r²SCAN predicts that K2MgTe2 (potassium magnesium telluride) in Ibam, no. 72 has a shear modulus of 8 GPa and an E of 20 GPa. r²SCAN gives TaWB (tantalum tungsten boride) in P3m1, no. 156 a shear modulus of 105 GPa and an E of 277 GPa.